DFT results

[rev-vdW-DF2] hydroxylated (-111) surface of monoclinic HfO2 with 2.3 terminal OH/nm² and 2.3 bridging OH/nm², band of the symmetric Hf-O stretch of OH bonded to two Hf (mixed with the bend of OH bonded to two Hf; Hf-O stretch of OH bonded to two Hf; 2 modes per cell) at the reacting site after the step O-H* + HfCl4 → O-HfCl3* + HCl, computational cell 1.3 nm² in area (remark: not checked against measurements; the product may have lower forms; less sure, as it couples to atoms that were held): infrared intensity (per cell, field normal to the surface) = 20 km/mol